Simulation summary

When SnSiTe3 (P-31m) is calculated with HSE06, the density of states within about 0.4 eV of the Fermi level is 0.291 states/eV per atom.

When Hf4GeC2Bi (No. 187) is calculated with HISS, the density of states within about 0.4 eV of the Fermi level is 0.332 states/eV per atom.